{"formula": "alpha-quartz SiO₂", "sg": "No. 154", "case": "Hf_Si-V_O, charge +1, spin 1/2, about C1 symmetry, nucleus: O with 2 Si at 1.59 to 1.64 Å, 1.59 Å from the atom with the most spin", "xc": "HSE06", "remark": "this charge is never the stable one", "isotropic ¹⁷O hyperfine coupling a [MHz]": -52.6, "axial ¹⁷O hyperfine coupling b (A∥ = a + 2b) [MHz]": -9.78, "quadrupole coupling eQVzz/h of ¹⁷O [MHz]": -5.09, "field-gradient asymmetry η": 0.14, "net spin on the atom (in its Voronoi cell) [electrons]": 0.065, "net s spin on the atom (in its PAW sphere) [electrons]": 0.006}
{"formula": "monoclinic HfO₂", "case": "Cr_Hf, charge 0, spin 1, about C1 symmetry, nucleus: O with 1 Cr at 1.80 Å and 2 Hf at 2.14 to 2.18 Å, 1.8 Å from the atom with the most spin", "xc": "HSE06", "isotropic ¹⁷O hyperfine coupling a [MHz]": 6.00, "axial ¹⁷O hyperfine coupling b (A∥ = a + 2b) [MHz]": -6.28, "quadrupole coupling eQVzz/h of ¹⁷O [MHz]": -3.23, "field-gradient asymmetry η": 0.59, "net spin on the atom (in its Voronoi cell) [electrons]": -0.037, "net s spin on the atom (in its PAW sphere) [electrons]": -0.002}